Computed values

Calculations on C3H5N7O2 (space group Cc) with r2SCAN+rVV10 yield a m*_DOS (electrons) of 6.3 m₀, an effective DOS Nc (T = 300 K) of 4e+20 cm^-3, an energy separation to the next conduction band of 0.00 eV, a hole eff. mass of 8.6 m₀, a density of states effective mass of holes of 10 m₀ and an effective density of states for holes at room temperature of 8.1e+20 cm^-3.
Calculations on B5 Ba2 Li1 O10 (space group P21/m) with r²SCAN yield a m*_DOS (electrons) of 0.82 m₀, an effective DOS Nc (T = 300 K) of 1.9e+19 cm^-3, an energy separation to the next conduction band of 0.07 eV, a hole eff. mass of 5.0 m₀, a density of states effective mass of holes of 6.7 m₀ and an effective density of states for holes at room temperature of 4.3e+20 cm^-3.
Calculations on As1 Au1 Sr2 (space group Fm-3m) with r2SCAN+rVV10 yield a m*_DOS (electrons) of 1.1 m₀, an effective DOS Nc (T = 300 K) of 2.8e+19 cm^-3, an energy separation to the next conduction band of 1.25 eV, a hole eff. mass of 0.21 m₀, a density of states effective mass of holes of 0.90 m₀ and an effective density of states for holes at room temperature of 2.1e+19 cm^-3.
Calculations on Na2CdPt2O6 (space group C2/m) with r²SCAN yield a m*_DOS (electrons) of 2.8 m₀, an effective DOS Nc (T = 300 K) of 1.2e+20 cm^-3, an energy separation to the next conduction band of 0.38 eV, a hole eff. mass of 2.6 m₀, a density of states effective mass of holes of 3.0 m₀ and an effective density of states for holes at room temperature of 1.3e+20 cm^-3.
With r2SCAN+rVV10, we obtain for C14H20Br3IN2 (space group C2/c) a m*_DOS (electrons) of 17 m₀, an effective DOS Nc (T = 300 K) of 1.7e+21 cm^-3, an energy separation to the next conduction band of 0.00 eV, a hole eff. mass of 28 m₀, a density of states effective mass of holes of 12 m₀ and an effective density of states for holes at room temperature of 1.1e+21 cm^-3.
With r²SCAN, we obtain for alpha-K3NiO2 a m*_DOS (electrons) of 6.8 m₀, an effective DOS Nc (T = 300 K) of 4.5e+20 cm^-3, a separation between the lowest conduction band and the next one of the same spin of 0.00 eV, an energy separation to the opposite-spin conduction band minimum of 0.54 eV, a density of states effective mass of holes of 17 m₀ and an effective density of states for holes at room temperature of 1.8e+21 cm^-3.
With r2SCAN+rVV10, we obtain for Cs2 Pa1 S4 Tl1 (space group P2/m) a m*_DOS (electrons) of 9.4 m₀, an effective DOS Nc (T = 300 K) of 7.3e+20 cm^-3, an energy separation to the next conduction band of 0.02 eV, a hole eff. mass of 0.81 m₀, a density of states effective mass of holes of 1.0 m₀ and an effective density of states for holes at room temperature of 2.5e+19 cm^-3.
Calculations on Mo3 O12 Y2 (space group C2/c) with r²SCAN yield a m*_DOS (electrons) of 3.8 m₀, an effective DOS Nc (T = 300 K) of 1.9e+20 cm^-3, an energy separation to the next conduction band of 0.00 eV, a hole eff. mass of 5.6 m₀, a density of states effective mass of holes of 6.6 m₀ and an effective density of states for holes at room temperature of 4.3e+20 cm^-3.
With r2SCAN+rVV10, we obtain for Na2 Pb3 Pu1 Se6 (space group C2/m) a m*_DOS (electrons) of 7.0 m₀, an effective DOS Nc (T = 300 K) of 4.6e+20 cm^-3, a separation between the lowest conduction band and the next one of the same spin of 0.11 eV, a hole eff. mass of 0.81 m₀, a density of states effective mass of holes of 1.4 m₀ and an effective density of states for holes at room temperature of 4e+19 cm^-3.
With r²SCAN, we obtain for P4 Re1 (space group Pbca) a m*_DOS (electrons) of 3.3 m₀, an effective DOS Nc (T = 300 K) of 1.5e+20 cm^-3, an energy separation to the next conduction band of 0.00 eV, a hole eff. mass of 0.73 m₀, a density of states effective mass of holes of 1.6 m₀ and an effective density of states for holes at room temperature of 4.9e+19 cm^-3.
With r²SCAN, we obtain for A-site-ordered perovskite SrCu3Ti4O12 a m*_DOS (electrons) of 6.6 m₀, an effective DOS Nc (T = 300 K) of 4.3e+20 cm^-3, a separation between the lowest conduction band and the next one of the same spin of 0.03 eV, a hole eff. mass of 2.9 m₀, a density of states effective mass of holes of 7.4 m₀ and an effective density of states for holes at room temperature of 5.1e+20 cm^-3.
Calculations on CaS2O6 (space group R3) with r2SCAN+rVV10 yield a m*_DOS (electrons) of 1.7 m₀, an effective DOS Nc (T = 300 K) of 5.5e+19 cm^-3, an energy separation to the next conduction band of 0.69 eV, a hole eff. mass of 3.0 m₀, a density of states effective mass of holes of 12 m₀ and an effective density of states for holes at room temperature of 1e+21 cm^-3.
Calculations on Mn3 Ni1 O8 Zn2 (space group C2/m) with r2SCAN+U yield a m*_DOS (electrons) of 0.97 m₀, an effective DOS Nc (T = 300 K) of 2.4e+19 cm^-3, a separation between the lowest conduction band and the next one of the same spin of 0.62 eV, an energy separation to the opposite-spin conduction band minimum of 1.24 eV, a hole eff. mass of 2.0 m₀ and a density of states effective mass of holes of 1.3 m₀.
Calculations on Co1 F6 Hf1 (space group R-3m) with r2SCAN+U yield a m*_DOS (electrons) of 12 m₀, an effective DOS Nc (T = 300 K) of 1.1e+21 cm^-3, a separation between the lowest conduction band and the next one of the same spin of 1.10 eV, a hole eff. mass of 33 m₀, a density of states effective mass of holes of 28 m₀ and an effective density of states for holes at room temperature of 3.7e+21 cm^-3.
Calculations on Ba1 Cu1 Gd1 Te3 (space group Cmcm) with r2SCAN+rVV10 yield a m*_DOS (electrons) of 0.65 m₀, an effective DOS Nc (T = 300 K) of 1.3e+19 cm^-3, a separation between the lowest conduction band and the next one of the same spin of 0.45 eV, a hole eff. mass of 0.52 m₀, a density of states effective mass of holes of 0.59 m₀ and an effective density of states for holes at room temperature of 1.1e+19 cm^-3.
With r2SCAN+rVV10, we obtain for RbNaZrBr6 (space group P-31c) a m*_DOS (electrons) of 6.9 m₀, an effective DOS Nc (T = 300 K) of 4.5e+20 cm^-3, an energy separation to the next conduction band of 0.00 eV, a hole eff. mass of 14 m₀, a density of states effective mass of holes of 21 m₀ and an effective density of states for holes at room temperature of 2.4e+21 cm^-3.
Calculations on Li1 Sb1 Sr1 (space group Pnma) with r2SCAN+rVV10 yield a m*_DOS (electrons) of 0.62 m₀, an effective DOS Nc (T = 300 K) of 1.2e+19 cm^-3, an energy separation to the next conduction band of 0.46 eV, a hole eff. mass of 0.35 m₀, a density of states effective mass of holes of 0.42 m₀ and an effective density of states for holes at room temperature of 6.8e+18 cm^-3.
With r2SCAN+U, we obtain for Fe1 K1 Na2 O3 (space group Pnma) a m*_DOS (electrons) of 0.71 m₀, an effective DOS Nc (T = 300 K) of 1.5e+19 cm^-3, a separation between the lowest conduction band and the next one of the same spin of 0.08 eV, a hole eff. mass of 9.1 m₀, a density of states effective mass of holes of 12 m₀ and an effective density of states for holes at room temperature of 1e+21 cm^-3.
Calculations on Al2 Br8 Ga1 Rb1 (space group R-3) with r2SCAN+rVV10 yield a m*_DOS (electrons) of 0.55 m₀, an effective DOS Nc (T = 300 K) of 1e+19 cm^-3, an energy separation to the next conduction band of 0.46 eV, a hole eff. mass of 3.3 m₀, a density of states effective mass of holes of 8.7 m₀ and an effective density of states for holes at room temperature of 6.4e+20 cm^-3.
Calculations on Ac2Hg3O6 (space group C2/m) with r²SCAN yield a m*_DOS (electrons) of 0.62 m₀, an effective DOS Nc (T = 300 K) of 1.2e+19 cm^-3, an energy separation to the next conduction band of 0.60 eV, a hole eff. mass of 2.3 m₀, a density of states effective mass of holes of 4.0 m₀ and an effective density of states for holes at room temperature of 2e+20 cm^-3.
With r²SCAN, we obtain for Cl6 Li2 Rh1 (space group P21/c) a m*_DOS (electrons) of 14 m₀, an effective DOS Nc (T = 300 K) of 1.3e+21 cm^-3, a separation between the lowest conduction band and the next one of the same spin of 0.00 eV, a hole eff. mass of 7.2 m₀, a density of states effective mass of holes of 11 m₀ and an effective density of states for holes at room temperature of 9e+20 cm^-3.
With r2SCAN+U, we obtain for Co2 Nd5 O12 (space group P1) a m*_DOS (electrons) of 16 m₀, an effective DOS Nc (T = 300 K) of 1.6e+21 cm^-3, a separation between the lowest conduction band and the next one of the same spin of 0.13 eV, a hole eff. mass of 7.6 m₀, a density of states effective mass of holes of 6.0 m₀ and an effective density of states for holes at room temperature of 3.6e+20 cm^-3.
Calculations on Ba1 O6 Ru1 Ti1 (space group P312) with r²SCAN yield a m*_DOS (electrons) of 8.5 m₀, an effective DOS Nc (T = 300 K) of 6.2e+20 cm^-3, a separation between the lowest conduction band and the next one of the same spin of 0.46 eV, a hole eff. mass of 3.4 m₀, a density of states effective mass of holes of 5.9 m₀ and an effective density of states for holes at room temperature of 3.6e+20 cm^-3.
With r²SCAN, we obtain for Ca1 O4 Ru1 (space group Pbcn) a m*_DOS (electrons) of 8.5 m₀, an effective DOS Nc (T = 300 K) of 6.2e+20 cm^-3, a separation between the lowest conduction band and the next one of the same spin of 0.00 eV, a hole eff. mass of 4.8 m₀, a density of states effective mass of holes of 6.5 m₀ and an effective density of states for holes at room temperature of 4.2e+20 cm^-3.
Calculations on Ba2 O1 Po1 (space group P4/nmm) with r2SCAN+rVV10 yield a m*_DOS (electrons) of 0.41 m₀, an effective DOS Nc (T = 300 K) of 6.7e+18 cm^-3, an energy separation to the next conduction band of 0.63 eV, a hole eff. mass of 0.87 m₀, a density of states effective mass of holes of 2.0 m₀ and an effective density of states for holes at room temperature of 6.9e+19 cm^-3.
With r²SCAN, we obtain for F6 Nb1 Sr1 (space group C2) a m*_DOS (electrons) of 36 m₀, an effective DOS Nc (T = 300 K) of 5.5e+21 cm^-3, a separation between the lowest conduction band and the next one of the same spin of 0.02 eV, a density of states effective mass of holes of 32 m₀, an effective density of states for holes at room temperature of 4.5e+21 cm^-3 and a separation of the two highest valence bands in the VBM spin channel of 0.00 eV.
Calculations on C4H11GaN2S2 (space group P21/c) with r2SCAN+rVV10 yield a m*_DOS (electrons) of 8.7 m₀, an effective DOS Nc (T = 300 K) of 6.4e+20 cm^-3, an energy separation to the next conduction band of 0.00 eV, a hole eff. mass of 5.4 m₀, a density of states effective mass of holes of 8.1 m₀ and an effective density of states for holes at room temperature of 5.7e+20 cm^-3.
Calculations on F6 Ir1 Tl1 (space group R-3m) with r²SCAN yield a m*_DOS (electrons) of 9.6 m₀, an effective DOS Nc (T = 300 K) of 7.4e+20 cm^-3, a separation between the lowest conduction band and the next one of the same spin of 0.00 eV, a hole eff. mass of 4.6 m₀, a density of states effective mass of holes of 6.0 m₀ and an effective density of states for holes at room temperature of 3.7e+20 cm^-3.
Calculations on Ba4 O10 Pt1 Ti2 (space group Cmce) with r²SCAN yield a m*_DOS (electrons) of 4.2 m₀, an effective DOS Nc (T = 300 K) of 2.2e+20 cm^-3, an energy separation to the next conduction band of 0.00 eV, a hole eff. mass of 4.5 m₀, a density of states effective mass of holes of 4.9 m₀ and an effective density of states for holes at room temperature of 2.7e+20 cm^-3.
Calculations on K3ReO4 (space group I-42m) with r²SCAN yield a m*_DOS (electrons) of 12 m₀, an effective DOS Nc (T = 300 K) of 1.1e+21 cm^-3, an energy separation to the next conduction band of 0.07 eV, a hole eff. mass of 11 m₀, a density of states effective mass of holes of 23 m₀ and an effective density of states for holes at room temperature of 2.7e+21 cm^-3.
With r2SCAN+U, we obtain for O14 P4 Sn1 V2 (space group P1) a m*_DOS (electrons) of 12 m₀, an effective DOS Nc (T = 300 K) of 1.1e+21 cm^-3, a separation between the lowest conduction band and the next one of the same spin of 0.02 eV, an energy separation to the opposite-spin conduction band minimum of 0.96 eV, a hole eff. mass of 7.7 m₀ and a density of states effective mass of holes of 4.2 m₀.
With r2SCAN+U, we obtain for Co1 Cu1 La2 O6 (space group R-3) a m*_DOS (electrons) of 2.9 m₀, an effective DOS Nc (T = 300 K) of 1.3e+20 cm^-3, a separation between the lowest conduction band and the next one of the same spin of 1.13 eV, an energy separation to the opposite-spin conduction band minimum of 0.51 eV, a hole eff. mass of 0.67 m₀ and a density of states effective mass of holes of 1.8 m₀.